ScSi₃ [Cmcm] by r2SCAN -> net moment 0.00 μB/atom
CsAl2I7 [Pnma] by r2SCAN -> volume 46.1 Å³/atom
MnRhO₂(SeO₃) [P2₁/c] by HSE06+D3 -> volume 11.2 Å³/atom
La3LuO6 [R-3] by r2SCAN -> net moment 0.00 μB/atom